Simulation summary

We ran DFT-PBEsol on Ir3B2 (Fdd2) and found that its shear elastic modulus is 83 GPa and its E is 228 GPa. We ran r2SCAN+rVV10 on Hf2BN (Cmcm) and found that its shear elastic modulus is 150 GPa and its E is 372 GPa. We ran DFT (r2SCAN) on FeCo4Al3 (Im-3m) and found that its shear elastic modulus is 96 GPa and its E is 249 GPa. When Mg8HfPd40Sb7 (I4/mmm) is calculated with DFT (r2SCAN), the shear elastic modulus is 49 GPa and the E is 131 GPa. When Zr5Ge3 (P6_3/mcm) is calculated with DFT (r2SCAN), the shear elastic modulus is 80 GPa and the E is 198 GPa. When RbC4O3N2H4I (P2_1/c) is calculated with DFT (r2SCAN), the shear elastic modulus is 6 GPa and the E is 14 GPa. We ran DFT (r2SCAN) on Zr4Al3 (P6/mmm) and found that its shear elastic modulus is 87 GPa and its E is 207 GPa. When Gd3YV4O16 (C222) is calculated with r2SCAN+U, the shear elastic modulus is 50 GPa and the E is 133 GPa. When Ag13Zn2 (P-1) is calculated with r2SCAN+rVV10, the shear elastic modulus is 23 GPa and the E is 63 GPa. When SmErO3 (Pnma) is calculated with DFT (r2SCAN), the shear elastic modulus is 72 GPa and the E is 188 GPa. When CaCo2Si3 (Cmcm) is calculated with r2SCAN+rVV10, the shear elastic modulus is 79 GPa and the E is 201 GPa. When Hf8N5 (P-4m2) is calculated with DFT (r2SCAN), the shear elastic modulus is 92 GPa and the E is 242 GPa.